Simulation summary

hafnon (HfSiO$_{4}$), bismuth incorporated on the hafnium sublattice, defect charge of -1 by r²SCAN (remark: such values missed their lab check; the frozen core may make Si's shifts 10 to 20% too large) → ΔE$_{B}$(Si 2p) relative to the perfect crystal (initial state, mean of 2 atoms 3.0 Å from the defect centre) -0.47 eV, Si 2p binding energy shift relative to defect-free bulk in the initial-state approximation (single atom 3.7 Å from the defect centre) -0.43 eV
hydroxylated rutile SnO2(110), with 4.7 terminal OH and 4.7 bridging OH per nm², reaction O-ZnEt* + H2O → O-Zn(OH)* + C2H6 (co-reactant's ligand exchange; following O-H* + ZnEt2 → O-ZnEt* + C2H6; the grafted Zn is bonded to one O and one OH of the surface), 1.29 nm² cell by HSE06-D3(BJ)//r²SCAN+rVV10 (remark: r2SCAN+rVV10 missed its lab check on barriers; a lower path may exist; other bonds change too; sensitive to the slab's thickness) → reverse barrier height with respect to the products in their adsorbed state 1.59 eV